hexagonal La2O3 (space group P-3m1), vacancy of La, charge 0, spin 1/2, about C1 symmetry, nucleus: La with 8 O at 2.32 to 2.91 Å, 2.84 Å from the atom with the most spin; HSE06 (remark: a lower, rearranged state exists; the state is in doubt; the isotropic part lacks core polarization); isotropic part of the ¹³⁹La hyperfine tensor: -16.5 MHz; anisotropic ¹³⁹La hyperfine coupling constant b (A∥ = a + 2b): -2.70 MHz